Computed values

Q: What does vdW-DF3-opt2 give for Ti4SiGe3Te4 (I-42m, no. 121) (remark: doubtful: it relaxed to a cell whose proportions differ from the given one's by over 8%)?
A: The ΔH_mix relative to TiGeTe (P4/nmm) and TiSiTe (P4/nmm) is 3.230 meV/atom.